DFT results

Crystal, Symmetry, System, Method, Remark, Transition-state energy for splitting N2 in r2SCAN [eV]
Ga2Mg4Y(211), P42/mnm, -, DFT (r2SCAN), "on (211), next to Ga, Mg and Y, at a higher saddle than the lowest, with the bond at 1.92 Å", 0.073
Ho2AlSi2, Immm, (121) surface, DFT (r2SCAN), "on (121), next to Ho and Si, at a higher saddle than the lowest, with the bond at 1.93 Å", 0.531
HfCu4Al8, I4/mmm, (100) surface, DFT (r2SCAN), "on the HfAl4 side of (100), nearest to Al and Hf, at a higher saddle than the lowest, with the bond at 1.23 Å", 0.568
IrBe, Pm-3m, (110) surface, DFT (r2SCAN), "on (110), next to Be and Ir, at a higher saddle than the lowest, with the bond at 1.23 Å", 0.831